Calculated properties

We ran r2SCAN+U on a neutral vacancy on the Ti sublattice in trigonal Mg1 Ni1 O9 Ti3 Zn1 [P3] (at the Ti-rich extreme) and found that its formation energy is 13.2 eV.
We ran r2SCAN meta-GGA on CaCu5-type lanthanum pentanickel and found that its mass density is 8.57 g/cm3, its energy relative to competing phases is -43 meV/atom, its cohesion energy is 4.75 eV atom⁻¹ and its electronic density of states at the Fermi level N(EF) is 0.69 per eV per atom. Experimentally, it has a density of 8.3 g/cm³ (CaCu5 type, X-ray density from lattice constants).
When durangite (NaAl(AsO4)F) is calculated with r2SCAN meta-GGA, the net magnetization is 0.0 Bohr magnetons per atom.
When alpha′-gallium(III) sulfide [Cc] is calculated with HSE06 hybrid DFT, the calculated E_gap is 2.9 eV. As measured, it has a band gap of 3.2 eV.
When orthorhombic Ca2 Pt1 Ra1 [Cmcm] is calculated with r2SCAN+rVV10, the calculated E_gap is 0.0 eV.
When orthorhombic cesium zirconate (110) [Cmcm] is calculated with r2SCAN+rVV10, the semi-local DFT electron affinity (EA) is -0.94 eV and the E_vac − E_VBM (semilocal DFT) is 3.47 eV.
We ran r2SCAN meta-GGA on hexagonal B1 Hf5 Sn3 (10-10) [P63/mcm] (remark: on (10−10), O next to Hf, H to Hf and Sn) and found that its r2SCAN activation energy for dissociation of adsorbed H2O is 0.44 eV and its transition-state (TS) energy for H2O splitting at the r2SCAN level is -0.516 eV.
We ran r2SCAN meta-GGA on monoclinic Na2 O3 Ti1 (101) [C2/c] and found that its surface energy per unit area is 0.6 J/m².
When tetragonal Ge2 La1 Nb2 (103) [I4/mmm] is calculated with r2SCAN meta-GGA, the adsorption energy of intact N2 (r²SCAN) is -1.27 eV.
When monoclinic Mg1 O4 Te1 [P21/c] is calculated with HSE06+D3, the E_f is -1.7 eV atom⁻¹.
When triclinic Fe4 O16 Rh3 Ti1 Zn4 [P-1] is calculated with r2SCAN+U, the mass density is 5.99 g/cm3 and the energy relative to competing phases is 19 meV/atom.
When monoclinic Cu2 Ge1 Hg1 Se3 Te1 (11-1) [Cm] is calculated with r2SCAN meta-GGA, the surface energy per unit area is 0.4 J/m².
When the (0001) surface of TaTeS [P-3m1] is calculated with r2SCAN+D4, the work function Φ is 4.2 eV.
When triclinic Bi8 Ir7 Mn1 O32 [P1] is calculated with r2SCANh (remark: the magnetic order is undecided), the maximum on-site magnetic moment is 2.61 μ_B, the spontaneous magnetization is 0.02 T and the magnetic energy difference ΔE = E_other − EFM (lowest-energy other order) is -20 meV per magnetic atom.
We ran HSE06's gap, shifted by Allen-Heine-Cardona theory (r2SCAN) and a learned potential's expansion (of a structure that only it relaxed) on monoclinic O5 P1 Sb1 [C2/c] and found that its renormalized bandgap at 300 K with phonons from r²SCAN is 3.99 eV.
We ran r2SCAN meta-GGA on Ti2Sn3 [Cmce] and found that its E_f is -0.3 eV atom⁻¹.